Cu6AlGe [P4/mmm] / PET-OMat-S (machine-learned potential) / c44 57.64 GPa / VRH Poisson's ratio 0.363 / v_L (polycrystal) 4.693 km/s / polycrystalline transverse sound velocity 2.178 km/s / Debye temperature Θ_D from the average sound velocity 314.0 K
tetragonal ScRuNiGe₂ [I4̄m2, tetragonal] / SevenNet-0 (machine-learned potential) / c44 16.10 GPa / VRH Poisson's ratio 0.426 / v_L (polycrystal) 4.620 km/s / polycrystalline transverse sound velocity 1.656 km/s / Debye temperature Θ_D from the average sound velocity 221.8 K
CaNiBr6 [R-3] / PET-OMAD-S (machine-learned potential) / c44 14.00 GPa / VRH Poisson's ratio 0.371 / v_L (polycrystal) 3.031 km/s / polycrystalline transverse sound velocity 1.373 km/s / Debye temperature Θ_D from the average sound velocity 155.2 K
rhombohedral V₃IrGaTe₈ [R3m, rhombohedral] / SevenNet-0 (machine-learned potential) / c44 13.63 GPa / VRH Poisson's ratio 0.365 / v_L (polycrystal) 2.856 km/s / polycrystalline transverse sound velocity 1.315 km/s / Debye temperature Θ_D from the average sound velocity 151.4 K
rhombohedral ordered Mg₀.₈Zn₀.₂Te [R3m, rhombohedral] / PET-OMAD-S (machine-learned potential) / c44 8.82 GPa / VRH Poisson's ratio 0.362 / v_L (polycrystal) 3.518 km/s / polycrystalline transverse sound velocity 1.637 km/s / Debye temperature Θ_D from the average sound velocity 172.4 K
trigonal Ta₃Cr₇FeAl [P3m1, trigonal] / SevenNet-0 (machine-learned potential) / c44 31.49 GPa / VRH Poisson's ratio 0.436 / v_L (polycrystal) 5.150 km/s / polycrystalline transverse sound velocity 1.739 km/s / Debye temperature Θ_D from the average sound velocity 247.3 K
rhombohedral Sc₂Ni₃Cu₃ [R32, rhombohedral] / MACE-MPA-0 (machine-learned potential) / c44 34.28 GPa / VRH Poisson's ratio 0.394 / v_L (polycrystal) 4.767 km/s / polycrystalline transverse sound velocity 1.993 km/s / Debye temperature Θ_D from the average sound velocity 279.3 K
tetragonal Co₂Pt₂Ni₃Al₇ [P4/mmm, tetragonal], lattice parameters set to Ir₂Pt₂Ni₃Al₇ values / MACE-MPA-0 (machine-learned potential) / c44 78.33 GPa / VRH Poisson's ratio 0.338 / v_L (polycrystal) 5.077 km/s / polycrystalline transverse sound velocity 2.511 km/s / Debye temperature Θ_D from the average sound velocity 354.7 K
rhombohedral Na₂CaBe₂F₈ [R3̄m, rhombohedral] / PET-MAD-S 1.6 (machine-learned potential) / c44 13.33 GPa / VRH Poisson's ratio 0.341 / v_L (polycrystal) 5.494 km/s / polycrystalline transverse sound velocity 2.700 km/s / Debye temperature Θ_D from the average sound velocity 407.4 K
Fe3Mn2 [I4/mmm] / PET-OMat-S (machine-learned potential) / c44 114.2 GPa / VRH Poisson's ratio 0.304 / v_L (polycrystal) 5.894 km/s / polycrystalline transverse sound velocity 3.128 km/s / Debye temperature Θ_D from the average sound velocity 464.2 K
tetragonal FePt₄Pd₃ [I4/mmm, tetragonal] / MACE-MPA-0 (machine-learned potential) / c44 96.57 GPa / VRH Poisson's ratio 0.344 / v_L (polycrystal) 4.462 km/s / polycrystalline transverse sound velocity 2.175 km/s / Debye temperature Θ_D from the average sound velocity 294.1 K
tetragonal MgAg₂Sn [P4/mmm, tetragonal] / PET-OMAD-S (machine-learned potential) / c44 22.29 GPa / VRH Poisson's ratio 0.354 / v_L (polycrystal) 3.603 km/s / polycrystalline transverse sound velocity 1.714 km/s / Debye temperature Θ_D from the average sound velocity 215.5 K
trigonal ordered Mg₀.₂₅Hg₀.₇₅Se₀.₅Te₀.₅ [P3m1, trigonal] / PET-OMat-S (machine-learned potential) / c44 10.97 GPa / VRH Poisson's ratio 0.343 / v_L (polycrystal) 2.878 km/s / polycrystalline transverse sound velocity 1.406 km/s / Debye temperature Θ_D from the average sound velocity 146.3 K
tetragonal MgRu₂CoC [P4/mmm, tetragonal] / SevenNet-l3i5 (machine-learned potential) / c44 49.00 GPa / VRH Poisson's ratio 0.372 / v_L (polycrystal) 6.216 km/s / polycrystalline transverse sound velocity 2.802 km/s / Debye temperature Θ_D from the average sound velocity 406.3 K
BaAuZn2Si [I4mm] / MACE-MPA-0 (machine-learned potential) / c44 37.29 GPa / VRH Poisson's ratio 0.321 / v_L (polycrystal) 3.598 km/s / polycrystalline transverse sound velocity 1.846 km/s / Debye temperature Θ_D from the average sound velocity 219.7 K
rhombohedral InGa₃BBi₅ [R3m, rhombohedral] / PET-MAD-S 1.6 (machine-learned potential) / c44 23.56 GPa / VRH Poisson's ratio 0.262 / v_L (polycrystal) 3.214 km/s / polycrystalline transverse sound velocity 1.826 km/s / Debye temperature Θ_D from the average sound velocity 192.4 K